{"formula": "amorphous InGaZnO4 (cooled at 270 K/ps)", "case": "In atom (with a share of the trapped electrons; neighbours O at 2.12, 2.15, 2.26 and 2.54 Å; nearest metal Zn at 2.72 Å; 1.92 Å from the defect) at an O vacancy (charge 0; the missing O was bonded to 2 In and 1 Zn; nearest metals Zn at 1.7 Å, In at 1.9 Å, In at 2.4 Å, Zn at 2.9 Å and Zn at 3.1 Å)", "xc": "HSE06 ΔSCF on r²SCAN geometries", "remark": "not checked against measurements; a learned potential made the glass", "core-level In 3d binding-energy shift (relative to its element's mean in the defect-free film) [eV]": -0.51}